Calculated properties

Formula; System; Theory; Remark; Desorption energy (E_des) of the etch product [eV]
sixfold-coordinated site on the α-AlF3 (01-12) surface; reaction Al(NMe2)3* → Al vacancy + Al(NMe2)3(g) at a top Al atom (originally bonded to 6 F), periodic surface cell, 1.92 nm² in area; r²SCAN+rVV10; not checked against measurements; 5.14
bare CuO(111); reaction CuCl2(NH3)2* + 2 H* (on O) → Cu vacancy holding 2 H + CuCl2(NH3)2(g) at a top Cu atom (originally bonded to 3 O), 1.39 nm² cell; rev-vdW-DF2//r²SCAN+rVV10; "not checked against measurements; a state may be metastable; an electron also moves, which the equation doesn't show; another spin state is close in energy; its electronic state is in doubt; r2SCAN+rVV10 distorts this crystal's cell"; 2.38
amorphous-state ZrF4; reaction ZrH* + 3 F* → Zr vacancy + ZrHF3(g) at a top Zr atom (originally bonded to 6 F), periodic surface cell, 1.39 nm² in area; r²SCAN+rVV10; "not checked against measurements; one site of one small amorphous model"; 3.15
MgCl2(10-14) facet; reaction Mg(OH)2* → Mg vacancy + Mg(OH)2(g) at a top Mg atom (originally bonded to 5 Cl), periodic surface cell, 1.56 nm² in area; ωB97M-V//r²SCAN+rVV10; not checked against measurements; 4.90
fluorinated α-Al2O3(0001) with 15.3 F/nm²; reaction Al(OiPr)3* → Al vacancy + Al(OiPr)3(g) at a top Al atom (originally bonded to 3 O and 3 F), periodic surface cell, 1.37 nm² in area; ωB97M-V//r²SCAN+rVV10; "not checked against measurements; a state may be metastable"; 3.70
SrF2(111); reaction Sr(CF3COO)* + F* → Sr vacancy + SrF(CF3COO)(g) at a top Sr atom (originally bonded to 7 F), 1.29 nm² cell; r²SCAN+rVV10; not checked against measurements; 6.34
GaF3(01-12) with an extra GaF3 formula unit; reaction Ga(C2H5)* + 2 F* → GaF2(C2H5)(g) at the added Ga atom (originally bonded to 6 F), periodic surface cell, 2.01 nm² in area; r²SCAN+rVV10; not checked against measurements; 3.05
MnCl2(10-14) facet; reaction Mn(CH3COO)2* → Mn vacancy + Mn(CH3COO)2(g) at a top Mn atom (originally bonded to 5 Cl), periodic surface cell, 1.58 nm² in area; ωB97M-V//r²SCAN+rVV10; not checked against measurements; 3.18